First-principles data

H3PO4-promoted Si–N hydrolysis of the silicon nitride model cluster Si(NH2)2(OH)-N(SiH3)2 in water, 3 extra explicit H2O, [etchant] = 1 M, associative pathway by PBE0-D3(BJ)/SMD//B3LYP-D4 (remark: this method missed its lab check) → ΔG(INT7) vs. separated reactants (adduct, 25 °C) -7.1 kJ mol⁻¹, Gibbs energy of the eighth transition state relative to the separated reactants (H transfer, 25 °C) 7.3 kJ/mol, Gibbs energy of the eighth intermediate relative to the separated reactants (adduct, 25 °C) -29.0 kJ/mol, Gibbs energy of the ninth transition state relative to the separated reactants (Si-N breaks, 25 °C) -16.4 kJ/mol, ΔG_PC relative to isolated reactants (T = 25 °C) -75.3 kJ mol⁻¹